According to r²SCAN, Ca3SbBO3 (P63/mmc) (remark: without LO-TO splitting) has a top zone-centre optical mode of 1274 1/cm.
At the r²SCAN level, Sr₃RhTi₂O₉ (P-3m1) (remark: has imaginary modes; without LO-TO splitting) shows a top zone-centre optical mode of 821 1/cm.